Calculations on Mn diffusion along the Σ7 (111) twist grain boundary in fcc Cu with r²SCAN (remark: this method missed its lab check) yield a segregation energy from its most stable site in bulk Cu (negative if bound) of -0.06 eV.
With RPBE, we obtain for interphase-boundary diffusion of Al along the coincidence-matched Cu(111)/Ru(0001) interface (near-coincidence match 13:12, rotated through 16.1°, Ru layer strained in plane by -2.7% and -2.7%) (remark: the same calculation in r2SCAN missed its lab check; an idealized interface) a segregation energy from its most stable site in bulk Cu (negative if bound) of -0.37 eV.
Calculations on Hf migration along the coincidence-lattice interface of Cu(111) with Si-terminated 3C-SiC(111) (coincidence-site match of 13:9 surface cells, θ = 13.9°, SiC strain -1.4%, -1.4%) with RPBE (remark: the same calculation in r2SCAN missed its lab check; an idealized interface) yield a segregation energy from its most stable site in bulk Cu (negative if bound) of -0.90 eV.